Calculated properties

Within DFT (r2SCAN), Gd1 O6 Y3 (space group No. 206) is found to have a volume of 15.1 Å³/atom.

CaV2O6 (space group C2/m) (temperature: 300) was studied in Boltzmann equation in PET-MAD, on a structure that the potential relaxed and DFT didn't, where its share of the lattice thermal conductivity that is tunnelling between modes at 300 K by the Boltzmann equation in a learned potential equals 15.68 %, its share of the heat-carrying phonons' scattering that is by four-phonon collisions at 300 K by the Boltzmann equation in a learned potential equals 24.3 %, its free path beyond which half of the heat is carried at 300 K by the Boltzmann equation in a learned potential equals 2.9 nm, its lattice thermal conductivity along a at 300 K by the Boltzmann equation in a learned potential equals 1.63 W/(m K), its lattice thermal conductivity along b at 300 K by the Boltzmann equation in a learned potential equals 4.68 W/(m K) and its lattice thermal conductivity along c at 300 K by the Boltzmann equation in a learned potential equals 2.65 W/(m K).

As1 Ge1 O6 Y1 (space group No. 11) was studied in DFT (r2SCAN), where its electronic permittivity by r2SCAN equals 3.50.

Within Boltzmann equation in r²SCAN+U, with Li's mass set to 28, Al1 Co4 Li1 O8 (space group No. 216) (temperature: 300, grain: 20, mass of: Li, mass: 28.0) is found to have a mean lattice thermal conductivity at 300 K by the Boltzmann equation in r2SCAN+U, with one element's mass changed of 66.34 W/(m K), a lattice thermal conductivity in its best direction at 300 K by the Boltzmann equation in r2SCAN+U, with one element's mass changed of 66.34 W/(m K), a lattice thermal conductivity in its worst direction at 300 K by the Boltzmann equation in r2SCAN+U, with one element's mass changed of 66.34 W/(m K), a ratio of the best direction's lattice thermal conductivity to the worst's at 300 K by the Boltzmann equation in r2SCAN+U, with one element's mass changed of 1.00, a mean lattice thermal conductivity with one isotope of each element at 300 K by the Boltzmann equation in r2SCAN+U, with one element's mass changed of 67.78 W/(m K) and a mean width of the phonons, as a share of their frequency, at 300 K by the Boltzmann equation in r2SCAN+U, with one element's mass changed of 0.30 %.

Bi1 F1 S1 (space group No. 129) was studied in DFT (PBEsol), where its volume equals 17.6 Å³/atom.

Cu1 F2 Na1 (space group No. 166) was studied in r²SCAN+U, where its shear modulus equals 11 GPa and its Young's modulus equals 31 GPa.

MoO2Cl2 (space group R32) was studied in DFT (r2SCAN), where its volume equals 25.2 Å³/atom.

Be2 C4 Hf3 (space group No. 15) was studied in DFT (r2SCAN), where its volume equals 11.0 Å³/atom.

Within derived from AMSET without the carriers' screening of phonons (r²SCAN's bands fitted to HSE06's, with spin-orbit coupling), and from the phonons' Boltzmann equation (r²SCAN+rVV10), Cd1 Cu2 Se2 Si1 Te2 (space group No. 42) is found to have a peak figure of merit with holes at 600 K for the lattice scaled from 300 K of 0.48.

Cu3 Ni1 Zn2 (space group No. 123) (spin-orbit: if heavy) was studied in DFT (r2SCAN), where its phonon-limited resistivity at 300 K along the best direction in r2SCAN, with any correction for spin-orbit coupling equals 2.80 μΩ cm, its ratio of the highest to the lowest resistivity by direction in r2SCAN, with any correction for spin-orbit coupling equals 1.38, its phonon-limited resistivity at 77 K by Ziman's formula equals 0.53 μΩ cm, its rise of the phonon-limited resistivity with temperature at 300 K in r2SCAN, with any correction for spin-orbit coupling equals 0.362 % per K, its Drude lifetime of the electrons at 300 K in r2SCAN, with any correction for spin-orbit coupling equals 25.6 fs and its plasma energy in r2SCAN, with any correction for spin-orbit coupling equals 7.47 eV.

BeIn6As4Se4 (space group P-42m) was studied in r²SCAN+rVV10, where its volume equals 26.9 Å³/atom.

As1 Li2 Pt1 (space group No. 216) was studied in DFT (r2SCAN), where its resistivity at 300 K of a square wire 8 nm wide in r2SCAN equals 60.7 μΩ cm.

Within r²SCAN+U, SmBiAl2Mo2O12 (space group Pc) is found to have a bulk modulus of 147 GPa.

B1 C17 Ca3 (space group No. 38) (spin-orbit: if heavy) was studied in anisotropic Eliashberg theory in r²SCAN, where its superconducting temperature by anisotropic Eliashberg theory in r2SCAN, with any correction for spin-orbit coupling equals 14.4 K.

Mo3 N2 Nb1 (space group No. 99) was studied in DFT (PBEsol), where its shear modulus equals 155 GPa and its Young's modulus equals 400 GPa.

Within perturbation theory (r²SCAN), Ag2HgSiTe4 (space group I-4) (temperature: 600, bands: hse06, carriers: electrons, doping: 19) is found to have an electronic permittivity, as AMSET was given it of 10.8.

Within DFT (r2SCAN), ReIrGeSi2 (space group Pbcn) is found to have a magnetic moment of 0.00 μB/atom.

Sr2YbNb4O8Te (space group P21/m) was studied in DFT (PBEsol), where its shear modulus equals 58 GPa and its Young's modulus equals 149 GPa.

Within Boltzmann equation in r²SCAN, Ga1 N6 P3 (space group No. 1) (temperature: 300) is found to have a mean lattice thermal conductivity at 300 K by the Boltzmann equation in r2SCAN of 48.48 W/(m K), a lattice thermal conductivity in r2SCAN at 300 K in the worst direction of 43.7 W/(m K), a ratio of the best direction's lattice thermal conductivity to the worst's at 300 K by the Boltzmann equation in r2SCAN of 1.22, a mean width of the phonons, as a share of their frequency, at 300 K by the Boltzmann equation in r2SCAN of 0.52 % and a share of the lattice thermal conductivity that is tunnelling between modes at 300 K by the Boltzmann equation in r2SCAN of 0.19 %.

Within DFT (r2SCAN), Mg2 O12 Si5 (space group No. 23) is found to have a formation energy of -3.00 eV/atom.

Within DFT (r2SCAN), Al7 Cu24 Mg1 S32 (space group No. 35) is found to have a contrast of the reflectance between polarisations at 555 nm of 2 points.

Al5 Cu1 Ti2 (space group No. 123) was studied in DFT (PBEsol), where its bulk modulus equals 119 GPa.

Al4 P6 S18 (space group No. 5) was studied in r²SCAN+rVV10, where its lattice thermal conductivity along a at 300 K by the Boltzmann equation in r2SCAN equals 7.91 W/(m K), its lattice thermal conductivity along b at 300 K by the Boltzmann equation in r2SCAN equals 7.92 W/(m K), its lattice thermal conductivity along c at 300 K by the Boltzmann equation in r2SCAN equals 2.51 W/(m K), its free path beyond which half of the heat is carried at 300 K by the Boltzmann equation in r2SCAN equals 81.0 nm, its mean lattice thermal conductivity with one isotope of each element at 300 K by the Boltzmann equation in r2SCAN equals 5.96 W/(m K) and its share of the heat-carrying phonons' scattering that is by four-phonon collisions at 300 K by the Boltzmann equation in r2SCAN equals 3.8 %.

Within DFT (r2SCAN), BeB2O4 (space group Pmn21) is found to have a volume of 7.0 Å³/atom.